Computed values

r2SCAN+D4 run on monoclinic Lu₂Se₂ClF (space group No. 11) finished: V/N = 24.0 Å^3/atom